Simulation summary

| formula | system | theory | remark | result |
|---|---|---|---|---|
| monoclinic P21/c HfO₂ with 3.12% cation-site Mg doping and 1.56% of O sites vacant for charge compensation | epitaxially strained to the (111) plane of the polar phase at 0% biaxial strain, in its own lowest-energy orientation, single Hf₃₁MgO₆₃ SQS | r²SCAN+rVV10 | the monoclinic phase is strongly distorted | CN_eff(Mg) 5.2; mean bond length of magnesium atoms 2.096 Å; CN_eff(Hf) 6.2; mean bond length of hafnium atoms 2.111 Å; CN_eff(O) 3.2; mean bond length of oxygen atoms 2.114 Å |
| monoclinic P21/c Hf₀.₅Zr₀.₅O₂ with 3.12% cation-site Mg doping and 1.56% of O sites vacant for charge compensation | epitaxially strained to the (001) plane of the polar phase at +1% biaxial strain, in its own lowest-energy orientation, single Zr₁₆Hf₁₅MgO₆₃ SQS | r²SCAN+rVV10 | - | CN_eff(Mg) 5.7; mean bond length of magnesium atoms 2.128 Å; CN_eff(Hf) 6.7; mean bond length of hafnium atoms 2.131 Å; CN_eff(Zr) 6.7; mean bond length of zirconium atoms 2.143 Å |